Calculated properties

r²SCAN run on DyCu4Be in No. 187, H interstitial defect (remark: 4f moments left out) finished: binding energy of one added H atom = 0.20 eV, volume that one added H atom takes up = 2.1 Å³, change of the cell's net moment with one H atom added = 0.00 μB
r²SCAN run on Ti2GeSi3 in C2221, interstitial H finished: binding energy of one added H atom = -0.49 eV, volume that one added H atom takes up = 2.8 Å³, change of the cell's net moment with one H atom added = 0.00 μB
LAK run on Nb2Be3Si in No. 69, H interstitial defect finished: binding energy of one added H atom = 0.03 eV, volume that one added H atom takes up = 1.0 Å³, change of the cell's net moment with one H atom added = 0.00 μB
r²SCAN run on SrRu2P2 in No. 139, H interstitial defect (remark: in a cell of 10 atoms) finished: binding energy of one added H atom = -0.47 eV, volume that one added H atom takes up = 4.1 Å³
r²SCAN run on SrRh2B2 in No. 70, H interstitial defect finished: binding energy of one added H atom = -0.40 eV, volume that one added H atom takes up = 2.8 Å³, change of the cell's net moment with one H atom added = 0.00 μB
r²SCAN run on Hf2GaC in No. 194, H interstitial defect finished: binding energy of one added H atom = 0.20 eV, volume that one added H atom takes up = -0.1 Å³, change of the cell's net moment with one H atom added = 0.00 μB
r²SCAN run on Hf3Si in No. 86, H interstitial defect finished: binding energy of one added H atom = 0.88 eV, volume that one added H atom takes up = 1.8 Å³, change of the cell's net moment with one H atom added = 0.00 μB
r²SCAN run on Ba2CuSi in No. 160, H interstitial defect finished: binding energy of one added H atom = 0.67 eV, volume that one added H atom takes up = -46.1 Å³, change of the cell's net moment with one H atom added = 6.07 μB
r²SCAN run on Zr2CoCuSn2 in No. 122, H interstitial defect (remark: may include the filling of a band) finished: binding energy of one added H atom = -0.35 eV
r²SCAN run on HfCoSn in No. 189, H interstitial defect finished: binding energy of one added H atom = 0.35 eV, volume that one added H atom takes up = -0.1 Å³, change of the cell's net moment with one H atom added = 0.00 μB
r²SCAN run on PbZr2O2 in I4/mmm, interstitial H finished: binding energy of one added H atom = 0.20 eV, volume that one added H atom takes up = 2.9 Å³, change of the cell's net moment with one H atom added = 0.00 μB
r²SCAN run on UNi2Si2 in I4/mmm, interstitial H finished: binding energy of one added H atom = -0.36 eV, volume that one added H atom takes up = 2.4 Å³, change of the cell's net moment with one H atom added = 0.15 μB
r²SCAN run on Ti3NbC2 in R-3m, interstitial H finished: binding energy of one added H atom = 0.82 eV, volume that one added H atom takes up = 0.3 Å³, change of the cell's net moment with one H atom added = 0.00 μB
PBEsol run on Zr6ON in R32, interstitial H finished: binding energy of one added H atom = 0.85 eV, volume that one added H atom takes up = 0.7 Å³, change of the cell's net moment with one H atom added = 0.00 μB
r²SCAN run on NdCoSi in No. 129, H interstitial defect (remark: 4f moments left out) finished: binding energy of one added H atom = 0.72 eV, volume that one added H atom takes up = 4.8 Å³, change of the cell's net moment with one H atom added = 0.03 μB
r²SCAN run on Al5Ge in No. 65, H interstitial defect (remark: sensitive to the k-mesh) finished: binding energy of one added H atom = -0.78 eV
r²SCAN run on Pt9Zn2Sb in No. 123, H interstitial defect finished: binding energy of one added H atom = -0.39 eV, volume that one added H atom takes up = 3.6 Å³, change of the cell's net moment with one H atom added = 0.00 μB
r²SCAN run on Co6Al19 in C2/m, interstitial H finished: binding energy of one added H atom = -0.07 eV, volume that one added H atom takes up = 1.8 Å³, change of the cell's net moment with one H atom added = 0.00 μB
r²SCAN run on Co3Ni2 in No. 166, H interstitial defect finished: binding energy of one added H atom = -0.17 eV, volume that one added H atom takes up = 2.1 Å³
r²SCAN run on gamma-Nb4N3 in No. 139, H interstitial defect finished: binding energy of one added H atom = 0.43 eV, volume that one added H atom takes up = 0.6 Å³, change of the cell's net moment with one H atom added = 0.00 μB
r²SCAN run on MgSi in P21/m, interstitial H finished: binding energy of one added H atom = -0.43 eV, volume that one added H atom takes up = 2.3 Å³, change of the cell's net moment with one H atom added = 0.00 μB
PBEsol run on Zr4AlC2 in No. 63, H interstitial defect finished: binding energy of one added H atom = 1.14 eV, volume that one added H atom takes up = 1.6 Å³, change of the cell's net moment with one H atom added = 0.00 μB
r²SCAN run on Sc5Pd3 in P63/mcm, interstitial H finished: binding energy of one added H atom = 0.84 eV, volume that one added H atom takes up = -0.6 Å³, change of the cell's net moment with one H atom added = 0.00 μB
r²SCAN run on La2Ir2Si in No. 15, H interstitial defect finished: binding energy of one added H atom = 0.18 eV, volume that one added H atom takes up = 6.6 Å³, change of the cell's net moment with one H atom added = 0.00 μB